DFT results

[PBEsol on HSE06 geometries] monoclinic HfO₂, N(O)-Zr(Hf), charge 0, spin 1/2, on the O site with 3 Hf at a mean 2.08 Å, about C1 symmetry, nucleus: O with 3 Hf at 2.14 to 2.26 Å and 1 Zr at 2.25 Å, 2.97 Å from the atom with the most spin (remark: this charge is never the stable one): isotropic hyperfine parameter a for ¹⁷O = -3.72 MHz, anisotropic ¹⁷O hyperfine coupling constant b (A∥ = a + 2b) = -2.74 MHz, CQ(¹⁷O) = -0.62 MHz, N↑ − N↓ in the atom's Voronoi cell = 0.018 electrons
[PBEsol on HSE06 geometries] m-ZrO₂, La(Zr)-N(O), charge +3, spin 1/2, on the O site with 3 Zr at a mean 2.09 Å, about C1 symmetry, nucleus: La with 6 O at 2.21 to 2.43 Å and 1 N at 3.00 Å, part of the defect, 3.0 Å from the atom with the most spin: N↑ − N↓ in the atom's Voronoi cell = 0.000 electrons
[RPBE//r2SCAN+rVV10] α-cristobalite SiO2(101) with 4.9 single silanols per nm², reaction O-TaCl4* + H2 → O-TaHCl3* + HCl (co-reactant's ligand exchange; following O-H* + TaCl5 → O-TaCl4* + HCl; the grafted Ta is bonded to one O and one OH of the surface), 1.63 nm² cell (remark: r2SCAN+rVV10 missed its lab check on barriers): reaction barrier with respect to the adsorbed initial state = 1.16 eV, transition-state energy relative to the separated reactants = 1.13 eV, reverse barrier from the adsorbed products = 0.28 eV, effective activation barrier E_eff (maximum height of any state above any preceding state, desorption included) = 1.16 eV
[optB88-vdW//rev-vdW-DF2] SiFI3 adsorbed on Si/Ti-terminated C54-TiSi2(131) (axes a < b < c) (remark: the same calculation in rev-vdW-DF2 missed its lab check on binding energies; an adsorbate has partly split; close to its periodic image, so may depend on the cell's size; some starts fell apart, so it may be short-lived): G_ads (harmonic), 10 Pa, 200 °C = -1.40 eV, G_ads (harmonic), 10 Pa, 300 °C = -1.14 eV, G_ads (harmonic), 10 Pa, 400 °C = -0.88 eV
[r²SCAN] Ta₂N (P3̄1m), migration of the rhodium interstitial: Bader charge on Rh at the saddle point = -1.16 e, μ(Rh) at the transition state = 0 Bohr magnetons, transition-state relaxation volume = 17.2 Å3, minimum Rh-Ta distance at the transition state = 2.22 Å, minimum Rh-N distance at the transition state = 2.75 Å
[r2SCAN-D4//ωB97X-D3(BJ)] the gas-phase ion-pair formation e⁻ + PH2(NMe2) → PH2⁻ + NMe2⁺ (rearranged) + e⁻ (remark: not checked against measurements): thermodynamic threshold energy at 0 K = 7.34 eV
[r2SCAN ΔSCF on r2SCAN+rVV10 geometries] pristine tantalum (110) substrate, Cl atom (bonded to 4 Ta of the surface) of reacted WCl5 (split into ClW (on Ta) and 4 × Cl (on Ta)), adsorption density 0.81 nm⁻² (remark: its lab check passed, but had no case like this; other products may be lower): Cl 2p3/2 core-level binding energy (CLBE, Fermi-level reference, aligned to one measured peak) = 199.89 eV
[HSE06 ΔSCF on r2SCAN+rVV10 geometries] clean β-Si₃N₄(0001) slab, surface N atom (bonded to 2 Si, and to C of the adsorbate; 0.3 Å below the adsorbate-free surface's top heavy atom; one of 2 alike) beside reacted hexafluoroacetylacetone (enol) (split into C5HF6O2 (on N and Si) and H (on N)), adsorption density 0.67 nm⁻² (remark: its lab check passed, but had no case like this; the surface is metastable, as it has a lower form; other products may be lower): N 1s BE (vs. E_vac of the adsorbate-free surface, one-point calibration to experiment) = 403.31 eV, N 1s CLS relative to the substrate component = 0.65 eV
[r²SCAN] an extra H atom in amorphous Ta75Si25, in one cell, at the highest saddle of the easiest endless path, with nearby atoms Ta 1.84, Ta 1.87, Ta 1.87 Å away (remark: a learned potential made the glass): imaginary local-mode frequency of H with the host fixed, lowest of three = 733 1/cm, intermediate of the three vibrational eigenfrequencies of the H atom in a static host = 1345 1/cm, ω_max of the three H vibrational modes in the frozen-host approximation = 1950 1/cm
[r²SCAN] interstitial H at the Σ5 (210)[001] symmetric tilt grain boundary in rock-salt TiN, solute coverage of one atom per 0.80 nm² (remark: not checked against measurements): ΔW_sep per solute atom (Rice-Wang), solute at the most stable site of either fracture surface, negative for embrittlement = -0.44 eV, W_sep(segregated) − W_sep(clean), solute at the lowest-energy site on either fracture surface = -0.09 J m-2, solute segregation energy to the free surface of TiN, interstitial bulk reference, most favourable site on either fracture surface (negative favours segregation) = -3.23 eV
[optB88-vdW//rev-vdW-DF2] reaction Si₂H₆* + Br* → SiH₃SiH₂* + HBr* on Si-terminated Mo₃Si(110) precovered with 7.4 Br per nm², surface cell area 1.35 nm² (remark: not checked against measurements; the layer rearranges into a higher form than its reference, and a lower one may exist; an adsorbed state may be short-lived): ΔEr (each adsorbed species calculated separately) = 0.36 eV
[optB88-vdW//rev-vdW-DF2] Ir(Me-amd)(CO)2 adsorbed on Ir(111) precovered with 6.2 CH3 per nm², 1.61 nm² cell, Me-amd: N,N'-dimethylacetamidinate (remark: a rough estimate, and no saddle): barrier to passage of the molecule through the surface layer, measured from the gas phase = 0.42 eV
[r²SCAN] amorphous oxide with a metal composition of In:Ga:Zn = 2:1:2, O atom (of a hydroxyl; neighbours In at 2.06 Å (which has 6 O), In at 2.12 Å (6 O); H at 0.999 Å; 1.0 Å from the defect) at interstitial H (charge -1; as a hydroxyl; nearest metals Zn at 2.6 Å, In at 2.6 Å, In at 2.9 Å, In at 2.9 Å and In at 3.0 Å) (remark: not checked against measurements; a learned potential made the glass; it may ionize in a larger cell; metals trap two of the electrons, and in HSE06 such forms are almost never as stable as charge +1; without the cell's charged background, about 0.2 eV higher per unit of positive charge; with the core hole its sign may differ): ΔEB(O 1s, initial state) with respect to the pristine-film O average = -0.44 eV, initial-state ΔBE(O 1s) vs. the same atom without the defect = 0.19 eV
[LAK on r2SCAN geometries] amorphous Ga-Zn oxide (Ga:Zn = 1:2), O atom (bonded to 1 Ga and 2 Zn; 2.76 Å from the defect) at an O vacancy (charge 0; the missing O was bonded to 1 Ga and 2 Zn; nearest metals Ga at 1.5 Å, Zn at 1.5 Å, Zn at 1.9 Å, Ga at 3.0 Å and Zn at 3.3 Å) (remark: such values missed their lab check; a learned potential made the glass; the sign means little, as η is near 1): electric quadrupole coupling constant C_Q of the O-17 nucleus = 3.66 MHz
[HSE06 ΔSCF on r2SCAN geometries] amorphous oxide with a metal composition of In:Ga:Zn = 2:3:1, O atom (neighbours Ga at 1.82 Å (which has 4 O), Ga at 1.85 Å (5 O), In at 2.22 Å (6 O)), quenched sample no. 3, free of defects (remark: not checked against measurements; a learned potential made the glass): ΔBE(O 1s) relative to the O mean in the defect-free film = -0.26 eV
[HSE06 on r2SCAN geometries] InN (space group P6_3mc) doped with 8.9×10²⁰ cm⁻³ of Ge replacing 2.78% of the In atoms, periodic neutral impurities, r2SCAN lattice of the undoped host, spin-orbit coupling neglected (remark: not checked against measurements): v_doped/v_undoped (band velocity at the Fermi surface, supercell folding corrected) = 1.01, Bloch character of the unfolded band at the Fermi energy = 97 %, Ge contribution to the band at the Fermi level = 1.1 %, projection of the pristine host band onto the atom the dopant replaces, at the Fermi surface = 1.1 %